Computed values

When a gallium vacancy near the interface of Al2O3 with the (110) surface of In0.5Ga0.5As (5.0 Å from interface 1 toward the In0.5Ga0.5As bulk, top (110) In0.5Ga0.5As/Al2O3 boundary, bonds to 4 As) is calculated with TASK (remark: one site in one model; includes a wider rearrangement of the stack; the defect moves or rebonds away from this site; not converged with the cell's size; the same calculation in HSE06 missed its lab check), the defect transition level (+1/-3) above EV of In0.5Ga0.5As is 0.28 eV.